surface step CH2C* + O* → CHC* + OH* on the (111) face of iridium by harmonic transition-state theory on r2SCAN+rVV10//rev-vdW-DF2 (remark: the same calculation in rev-vdW-DF2 missed its lab check on barriers) → log10 of the forward rate constant in s⁻¹ at 200 °C, per site at unit coverages -3.4, log10 of the forward rate constant in s⁻¹ at 300 °C, per site at unit coverages -0.5, log10 of the forward rate constant in s⁻¹ at 400 °C, per site at unit coverages 1.6, common logarithm of the rate constant of the back reaction in s⁻¹ per site, at 300 °C and unit coverages 6.3
m-Hf0.5Zr0.5O2 (space group P21/c) with substitutional La at 3.12% and Al at 3.12% of cation sites plus charge-compensating vacancies at 1.56% of O sites, zero external stress, random alloy modelled by one Hf15Zr15LaAlO63 SQS by DFT-PBEsol (remark: not checked against measurements) → energy difference from the polar Pca2_1 phase, E − E(Pca2_1) -38.5 meV per formula unit
substrate-free ZrO2 film 8 cation layers thick, cut parallel to the (001) plane of the tetragonal P42/nmc crystal, indices referred to a 3.6 × 3.6 × 5.2 Å cell, in-plane lattice parameters optimized, as-cut areas used, clean surfaces by r2SCAN+rVV10 (remark: not checked against measurements; the film left that phase as it relaxed, and what it became depends on the search) → slab energy in excess of the bulk crystal divided by the total area of both surfaces 1.304 J/m², energy with respect to the bulk monoclinic (P21/c) phase 323.8 meV per cation, magnitude of the vacuum-level step across the film 0.00 eV
Si(100)-(2×1) with one Cl on each dimer atom and adsorbed SOCl2, intact molecule, surface coverage 0.85 nm^-2 by RPBE-D3//r2SCAN+rVV10 (remark: not checked against measurements; at best metastable, as a reacted form is lower in r2SCAN+rVV10) → adsorption energy E_ads (negative = exothermic) -0.25 eV
reaction Ni(Me-amd)* → Ni* + Me-amd* on Ni-terminated δ-Ni2Si(100) (axes b < a < c), Me-amd: N,N'-dimethylacetamidinate by r2SCAN+rVV10//rev-vdW-DF2 (remark: the same calculation in rev-vdW-DF2 missed its lab check) → activation energy from the adsorbed reactant 0.48 eV
one Pt atom on a free-standing octahedral (1T) SnS2 monolayer missing one S atom from its upper face, adsorption site on approach from below by r2SCAN+rVV10 → net Bader charge of Pt -0.04 e, local magnetic moment on the Pt atom from Hirshfeld partitioning 0.00 μB, M_tot 0 μB, nearest-neighbour Pt–S distance 2.27 angstrom, nearest-neighbour Pt–Sn distance 2.60 angstrom
gas-phase abstraction Pt(CH3)2(cod) + H → Pt(cyclo[CH2CH2CHCHCH2CHCHCH])(CH3)2 + H2, cod: 1,5-cyclooctadiene by transition-state theory with Eckart tunneling on ωB97M-V//ωB97X-D3(BJ) (remark: not checked against measurements) → high-pressure-limit log₁₀(reaction efficiency per collision) at 100 °C -4.5, high-pressure-limit log₁₀(reaction efficiency per collision) at 200 °C -4.0, high-pressure-limit log₁₀(reaction efficiency per collision) at 300 °C -3.7, high-pressure-limit log₁₀(reaction efficiency per collision) at 400 °C -3.4
amorphous SiO2 with 4.1 OH/nm², ZrCl4 adsorbed, in-plane cell area 1.45 nm² by r2SCAN+rVV10 (remark: not checked against measurements; one patch of a glass that a learned potential made; the slab has a lower form) → adsorption energy for molecular (undissociated) adsorption, negative if favourable -1.31 eV
charge-compensated Pb-doped tetragonal Hf0.5Zr0.5O2 (P42/nmc) with Pb on 9.38% of cation sites and vacancies on 4.69% of O sites, zero external stress, random alloy modelled by one Zr15Hf14Pb3O61 SQS by DFT (LDA) (remark: not checked against measurements; the tetragonal cell is distorted, and is tetragonal only on average) → theoretical energy gap (counting any defect levels) 3.1 eV
Cu2O(100) with 5.6 bridging OH per nm² (a model of copper's native oxide), reaction HfCp(NMe2)3 → Hf(C5H5)(NMe2)2* + NMe2* (with further changes of bonds; HfCp(NMe2)3 = (cyclopentadienyl)tris(dimethylamido)hafnium), 1.43 nm² cell, gas at 10 Pa by transition-state theory on HSE06-D3(BJ)//r2SCAN+rVV10 (remark: r2SCAN+rVV10 missed its lab check on sticking probabilities; a lower path may exist; other bonds change too; the product can fall back, so it assumes a further step that takes 1 s; with estimated vibrations) → base-10 logarithm of the per-site net rate in s⁻¹ at 150 °C, assuming no competing reactions 2.2, base-10 logarithm of the per-site net rate in s⁻¹ at 250 °C, assuming no competing reactions 1.0, base-10 logarithm of the per-site net rate in s⁻¹ at 350 °C, assuming no competing reactions -0.4, base-10 logarithm of the per-site net rate in s⁻¹ at 450 °C, assuming no competing reactions -2.7
amorphous SiO2 on an amorphous InGaZnO4 substrate, O atom (bonded to 1 Ga at 1.83 Å, 1 Zn at 2.03 Å and 1 In at 2.15 Å; 2.7 Å from the defect's centre; 3.9 Å into the amorphous InGaZnO4 from the interface) at an O vacancy with added H (charge +3; 1.8 Å into the amorphous InGaZnO4 from the interface) in a stack by r2SCAN ΔSCF on HSE06 geometries (remark: atoms' shifts narrowly missed their lab check; one small model of the interface; includes a wider rearrangement of the stack; atoms move off their sites; the passivant doesn't stay bonded at the defect) → O 1s core-level shift relative to the same atom in the defect-free structure 0.52 eV
the reaction Ru(PF3)4* → Ru(PF3)3* + PF3* on Al-terminated RuAl(100) by harmonic transition-state theory on r2SCAN+rVV10//rev-vdW-DF2 (remark: the same calculation in rev-vdW-DF2 missed its lab check on barriers) → log10 k_fwd (s⁻¹) at 200 °C 0.1, log10 k_fwd (s⁻¹) at 300 °C 2.4, log10 k_fwd (s⁻¹) at 400 °C 4.1